Zn-substituted 3C-SiC (F-43m) at a doping level of 3.0×10²¹ atoms/cm³ (6.25% of C lattice positions), regularly spaced neutral dopants, constrained to the pristine r2SCAN cell, no SO coupling / LAK on r2SCAN geometries (remark: not checked against measurements; the valence band edge is ill-defined) / computed band centre of the minority-spin Zn p impurity band in the band gap above the VBM: 1.88 eV / computed E − EV at the bottom of the minority-spin Zn p gap level: 1.57 eV / computed top of the minority-spin Zn p level in the gap above the valence band edge: 2.33 eV / occupation of the in-gap Zn p level in the minority-spin channel: 50 % / fraction of the minority-spin Zn p in-gap state localized on Zn: 29 %